1. m-ZrO₂, Sc incorporated on the Zr sublattice complexed with La incorporated on the Zr sublattice, charge -1, spin 1/2, about C1 symmetry, nucleus: Zr with 7 O at 2.06 to 2.23 Å, 3.11 Å from the atom with the most spin: PBEsol on HSE06 geometries (remark: this charge is never the stable one; the isotropic part is numerically unsure by about 3 MHz; the isotropic part lacks core polarization) isotropic component of the ⁹¹Zr hyperfine tensor 4.74 MHz
2. an O vacancy holding one H in amorphous In-Ga oxide (In:Ga = 2:1), mean over 9 sites with 2 In + 1 Ga around the site, Fermi level at the conduction band minimum, against ½O2 and ½H2: DFT-HSE06 (remark: a learned potential made the glass; not checked against measurements; some of its traps are shallow in r2SCAN, and may ionise in a larger cell; at some sites another trap is over 1 eV lower) ΔE_f (charge -1) 4.88 eV
3. hexagonal La₂O₃ (space group #164), Si incorporated on the La sublattice complexed with N incorporated on the O sublattice, charge +2, at a 4-fold site of O, C1 symmetry, local vibrational mode: the 3rd highest of 5: PBEsol at r²SCAN's lattice (remark: its lab check passed, but had no case like this) harmonic wavenumber ν̃ 774 cm⁻¹
4. bare (0001) face of alpha-phase Al₂O₃, reaction AlCl3(CO)* + CO(g) → AlCl3(CO)2* at a top Al atom (originally bonded to 3 O), surface unit cell of 1.37 nm²: rev-vdW-DF2//r²SCAN+rVV10 (remark: not checked against measurements; a state may be metastable; the last uptake includes an O atom's return to its site) ligand-uptake reaction energy -0.05 eV
5. solid Lu(C8H17N2)3 (C8H17N2 has SMILES CC[N-]C(C)=NC(C)(C)C), molecular crystal, space group P21/c, Z = 4 in the primitive cell, hypothetical structure based on the Gd analogue: r²SCAN-D4//rev-vdW-DF2 (remark: the same calculation in rev-vdW-DF2 missed its lab check on differences between like compounds) static-lattice sublimation energy 131.6 kJ mol⁻¹, sublimation enthalpy at 298 K from the static energy with a −2RT correction 126.6 kJ mol⁻¹, D4 term of the sublimation energy excluding zero-point and thermal effects 96.7 kJ mol⁻¹
6. aqueous [GeF₂(H₂O)] complex, trigonal pyramidal, S = 0: B3LYP-D4/C-PCM with no outer waters harmonic wavenumber of the highest-frequency mode 3778 cm⁻¹
7. C_i near the Al₂O₃/4H-SiC(0001) interface, 1.7 Å into the 4H-SiC from interface 2, the C face, (000-1), of 4H-SiC against Al2O3, bonded to 2 C at charge +2, bonded to 2 C + 1 Si at charge -2: DFT-HSE06 (remark: one site in one model; the defect moves or rebonds away from this site) M_tot (spin) for charge state +2 0.00 μB, nearest-neighbour distance of the C atom (C–C), q = +2 1.301 Å, partial charge of the carbon atom from intrinsic atomic orbitals, charge state +2 0.17 e
8. H₃PO₄-assisted Si-N hydrolysis step in aqueous etching of SiCN (modeled by the SiF₃-N(CH₃)₂ cluster), associative pathway, 3 additional explicit waters, etchant concentration 1 mol/L: LC-ωPBE-D3(BJ)/SMD//B3LYP-D4 (remark: this method missed its lab check) ΔG(INT3, adduct) vs. separated reactants at 25 °C -56.3 kJ mol⁻¹, relative Gibbs energy of the post-reaction complex (25 °C, separated reactants as zero) -99.4 kJ mol⁻¹
9. entrance-channel complex of the gas-phase Mo(CH₃)Cl₃ + Al(CH₃)₃ → Mo(CH₃)₂Cl₂ + Al(CH₃)₂Cl exchange reaction, triplet multiplicity: PBE0-D3(BJ)//ωB97X-D3(BJ) (remark: not checked against measurements) 298 K enthalpy referenced to the isolated reactants -36.8 kJ mol⁻¹
10. amorphous In-Ga-Zn oxide (In:Ga:Zn = 10:1:1), In atom (bonded to 6 O; to 5 O without the defect; 2.03 Å from the defect) at an O vacancy (charge +2; the missing O was bonded to 4 In; nearest metals In at 2.0 Å, In at 2.2 Å, In at 2.3 Å, In at 2.3 Å and Ga at 3.4 Å): DFT-r2SCAN (remark: such values missed their lab check, which had only other elements; a learned potential made the glass) nuclear quadrupole interaction constant C_Q(¹¹⁵In) -116 MHz, EFG asymmetry parameter η 0.48
11. Ta₅N₆ (space group #193), Ir incorporated on the Ta sublattice, most favorable crystallographically distinct site: optB86b-vdW on r²SCAN geometries (remark: not checked against measurements) solution energy of Ir relative to bulk Ir and bulk Ta 4.54 eV
12. interstitial N near the interface of SiO2 on Si3N4, 1.2 Å into the amorphous SiO2 from interface 1, bonded to 1 N at charge +3, bonded to 3 Si at charge -3: DFT-HSE06 (remark: one site in one model; the defect moves or rebonds away from this site; its depth differs with its charge) M_tot (spin) for charge state -1 0.00 μB, nearest-neighbour distance of the N atom (N–Si), q = -1 1.708 Å, partial charge of the nitrogen atom from intrinsic atomic orbitals, charge state -1 -1.17 e
13. α-cristobalite SiO₂(101) with 4.9 Q³ silanols/nm², surface O atom (bonded to Si, and to Sb of the adsorbate; 0.4 Å below the adsorbate-free surface's top heavy atom) beside the adsorbed product of the step O-H* + SbCl3 → O-SbCl2* + HCl, at a coverage of 0.61/nm²: r²SCAN on r²SCAN+rVV10 geometries (remark: the product may have lower forms; less sure, as electrons probably drifted into a level that the hole pulls down) Bader charge on O in the core-hole state, including the charge of the hole -0.85 e
14. reconstructed NH₂,NH-terminated amorphous Si₃N₄ after addition of HF at 0.9 per nm², recoil ejection of SiF from the surface, outward-normal kick to SiF (3× Si-N surface bonds, Si at −2.60 Å relative to the highest atom), 1.16 nm² cell area, 0 K, one trajectory, 17.08 eV recoil, fragment comprising the kicked atoms and ligands that remained bound to them, less any that dissociated: r²SCAN molecular dynamics (remark: a learned potential made the glass) surface-ward force on the departing fragment at 88.47 fs 0.93 eV/Å, surface-ward force on the departing fragment at 113.37 fs -0.64 eV/Å, surface-ward force on the departing fragment at 144.12 fs 0.52 eV/Å, surface-ward force on the departing fragment at 182.4 fs -3.71 eV/Å
15. V_Ge near the interface of SiO₂ on strain-relaxed Si₀.₂₅Ge₀.₇₅(001), d = 4.7 Å into Si₀.₂₅Ge₀.₇₅, interface 2, 3 Ge + 1 Si neighbours bonded to the site, E_F at VBM of Si₀.₂₅Ge₀.₇₅, Ge reference: HISS (remark: one site in one model; includes a wider rearrangement of the stack; not converged with the cell's size; a broken-symmetry spin state; not checked against measurements) ΔE_f, charge state -2 4.97 eV
16. (-111)-oriented monoclinic HfO₂ after surface hydroxylation (2.3 × 10¹⁴ terminal and 2.3 × 10¹⁴ bridging OH groups/cm²), surface O atom (bonded to 2 Hf, and to Zr of the adsorbate; 0.7 Å below the adsorbate-free surface's top heavy atom) beside the adsorbed product of the step O-H* + O-Zr(NMe2)3* → (O)2Zr(NMe2)2* + HNMe2 (earlier: Zr(NMe2)4 binds at O-H and loses NMe2 as HNMe2), at a coverage of 0.76/nm²: r²SCAN ΔSCF on r²SCAN+rVV10 geometries (remark: its lab check passed, but had no case like this; the product may have lower forms) O 1s core-level binding energy (CLBE, from the surface's pre-adsorption vacuum level, aligned to one measured peak) 534.73 eV, O 1s BE shift from the substrate signal -0.48 eV, ΔBE_initial(O 1s) vs. substrate peak -0.54 eV, core-hole screening contribution to the O 1s BE shift relative to the substrate signal 0.06 eV
17. amorphous indium-zinc oxide (5:1 In:Zn), In atom (bonded to 6 O at 2.13 to 2.28 Å) (the higher in coupling of 2 such), pristine, quenched model 5: LAK on r²SCAN geometries (remark: such values missed their lab check, which had only other elements; a learned potential made the glass) nuclear quadrupole interaction constant C_Q(¹¹⁵In) 202 MHz
18. γ-InSe in space group R3m with P on 6.25% of its Se sites, N(P) = 1.1×10²¹ cm⁻³, bulk layered crystal, periodic neutral dopants, site beside 3 In (lower half of its layer, along z), undoped r2SCAN+rVV10 lattice, site symmetry 3m, no SOC: TASK on r²SCAN+rVV10 geometries (remark: not checked against measurements) computed undoped host band gap 1.485 eV
19. ZrO₂ (polar orthorhombic Pca2₁) doped with Mg on 6.25% of the cation sublattice and charge-balanced by vacancies on 3.12% of O sites, (001)-oriented film at +2% epitaxial strain, biaxial, one Zr₃₀Mg₂O₆₂ special quasirandom structure, uniform switching in which polar layers become spacers and vice versa: r²SCAN+rVV10 (remark: not checked against measurements; the path passes a structure below both polar states) ferroelectric switching barrier 21.1 meV per formula unit
20. Ge(100)-(2×1), with one OH and one H on each dimer, and every OH on the same side of the row, recoil ejection of GeH from the surface, kick along the outward normal to the group GeH as a whole, which has 3 Ge-Ge bonds to the surface and whose Ge lies 2.12 Å below the highest atom, 1.28 nm² cell at 0 K, one trajectory after a recoil of 8.223 eV: r²SCAN molecular dynamics GeH restoring force (t = 124.71 fs) 0.86 eV/Å, GeH restoring force (t = 154.81 fs) 0.13 eV/Å, GeH restoring force (t = 187.88 fs) 0.32 eV/Å
21. CdTe, Te vacancy complexed with Na incorporated on the Cd sublattice, charge +1, atom: Te with 3 Cd at 2.79 to 2.81 Å and 1 Na at 2.95 Å, 3.0 Å from the defect: PBEsol ΔSCF on r²SCAN geometries (remark: such values missed their lab check, which had only other elements) Te 3d binding energy shift with respect to the pristine bulk -0.13 eV
22. CH₃(ads) on Ru(10-15) at a preadsorbed dmpd coverage of 1.2 nm⁻², 1.69 nm² cell, dmpd: 2,4-dimethylpentadienyl: r²SCAN+rVV10//rev-vdW-DF2 (remark: the same calculation in rev-vdW-DF2 missed its lab check on clean surfaces) adsorption energy E_ads (negative = bound) -2.39 eV
23. intergranular diffusion of Co along the Σ5 (210)[001] symmetrical tilt boundary in fcc Cu: DFT-PBEsol (remark: the same calculation in r2SCAN missed its lab check) ΔE_seg (reference: most stable solute site in bulk Cu, negative = segregation favored) 0.01 eV
24. MoN (space group #62), vacancy-mediated Ge diffusion, substituting for Mo, with an Mo vacancy partner, cell setting b < c < a: RPBE on r²SCAN geometries (remark: not checked against measurements; the perfect host can distort, which makes this less sure; a structure wasn't relaxed in its final electronic state; activation energies built on it missed their lab check) migration energy along [010] 2.65 eV, upper bound on the migration barrier for three-dimensional diffusion 3.16 eV, highest saddle-point energy for solute jumps, relative to the most stable solute–vacancy pair 2.65 eV